When a Cr_Ti center in Au₄Ti [C2/m, No. 12] (1 in 6) is calculated with r2SCAN, the substitution energy E_sub is 1.07 eV.